[HSE06] tetragonal W5RuIr4 (P4/mmm), (101) slab, 10.9 Å film: calculated VBM–CBM gap = 0.00 eV
[HISS] CoPtCu2 (P4mm), (110) surface, 5.6 Å film: calculated VBM–CBM gap = 0.00 eV
[HSE12] Y3PtZn3Si2, (10-10) film, about 12 Å thick (on the ordered crystal's own axes), with La for the outermost Y: calculated VBM–CBM gap = 0.00 eV
[r2SCAN] tetragonal VRhNiZn (P4mm), (110) slab, 7.7 Å film: calculated VBM–CBM gap = 0.00 eV
[HISS+SOC] BaMoO4 (P21/m), (001) surface, 7.5 Å film: calculated VBM–CBM gap = 6.68 eV [experiment: bulk BaMoO4 (scheelite, I41/a): optical gap 4.47 eV (powder, ball-milled 30 min at 850 rpm, crystallite size 27 nm, UV-Vis absorption)]
[HSE03] TiNiGe2 (P4/nmm), (100) surface, 3.7 Å film: calculated VBM–CBM gap = 0.00 eV
[HSE06] monoclinic LaO2 (C2/m): calculated VBM–CBM gap = 5.18 eV
[HSE06] monoclinic FeOs2RuAl8 (Pm): calculated VBM–CBM gap = 0.00 eV
[HSE06] Ti4Fe (I4/m), (101) surface, 11.0 Å film: calculated VBM–CBM gap = 0.00 eV
[HSE06] Sc3FeIn3Ge2 (P-62m), (10-10) surface, 12.2 Å film: calculated VBM–CBM gap = 0.00 eV
[HISS] trigonal Hf10Ga6C (P-31m), (10-11) slab, 8.7 Å film: calculated VBM–CBM gap = 0.00 eV
[HSE06] monoclinic Ca3RhSn3 (C2/m), (110) slab, 8.4 Å film: calculated VBM–CBM gap = 0.00 eV
[HSE06] hexagonal ordered Ba0.5Sr0.5O (P-6m2): calculated VBM–CBM gap = 4.11 eV
[HISS+SOC] orthorhombic SrMg2O3 (Immm): calculated VBM–CBM gap = 5.97 eV
[HSE06] orthorhombic Pb3CdSSe3 (Imm2): calculated VBM–CBM gap = 1.34 eV
[r²SCAN+SOC] hexagonal Rh3Cu (P-6m2), (11-20) slab, 6.7 Å film: calculated VBM–CBM gap = 0.00 eV
[DD-RSH-CAM] triclinic ordered KInAs0.5P0.5 (P-1): calculated VBM–CBM gap = 1.09 eV
[HSE06] monoclinic ordered LaAl0.75In0.25Se2 (Cm): calculated VBM–CBM gap = 0.63 eV
[PBEsol] triclinic Co2Pt3NiCu2 (P-1): calculated VBM–CBM gap = 0.00 eV
[r2SCAN] monoclinic Sr3Pd2Sn3 (C2/m): calculated VBM–CBM gap = 0.00 eV
[PBEsol] rhombohedral Sr2SbBr (R-3m), (11-20) slab, 4.7 Å film: calculated VBM–CBM gap = 1.22 eV
[optB86b-vdW] tetragonal SrRuSb2 (P4/nmm): calculated VBM–CBM gap = 0.00 eV
[HSE06] orthorhombic CaNi2P4 (Fddd), (010) slab, 11.5 Å film: calculated VBM–CBM gap = 0.00 eV
[HSE06] orthorhombic Cs2CaCl2IBr (Cmcm): calculated VBM–CBM gap = 5.29 eV